Computed values

Formula	Symmetry	Theory	Result
ZrVSe4	P4/mmm	PW91	highest spin magnetic moment among all atomic sites 1.814 Bohr magnetons
SiGe	Ama2	PBE	cell length a 3.970 Å; unit-cell parameter b 11.21 Å; length of lattice vector c 7.939 Å; density ρ 3.785 g cm⁻³; ⟨d$_{NN}$⟩ 2.402 Å; smallest first-neighbour distance of silicon 2.385 Å